Computed values

[DFT-r2SCAN] rhombohedral GdBaO3 in R-3c: magnetization M = 1.2 μB per atom
[DFT-r2SCAN] orthorhombic AlPd2La2 in Immm: magnetization M = 0.0 μB per atom
[r2SCAN+U] monoclinic WLu2O6 in P2/c: magnetization M = 0.0 μB per atom
[r2SCAN+rVV10] orthorhombic CdNaKTe2 in Cmc21: magnetization M = 0.0 μB per atom
[DFT-r2SCAN] Mn3Pt4Al in P4/mmm: magnetization M = 0.6 μB per atom
[r2SCAN+rVV10] ThP2S6 in P42/m: magnetization M = 0.0 μB per atom
[DFT-r2SCAN] orthorhombic AlMgGdO4 in Pnma (remark: the magnetic order is undecided): magnetization M = 0.0 μB per atom
[SCAN] tetragonal Pa2N3F in P42/mcm: magnetization M = 0.0 μB per atom
[DFT-r2SCAN] rhombohedral InZnNaS3 in R3m: magnetization M = 0.0 μB per atom
[DFT-r2SCAN] trigonal Ga2Pt7Co3 in P-3m1: magnetization M = 0.0 μB per atom
[DFT-r2SCAN] monoclinic Nb24As17S10 in Cm: magnetization M = 0.0 μB per atom
[DFT-r2SCAN] Fe5Pd in Cmmm: magnetization M = 2.4 μB per atom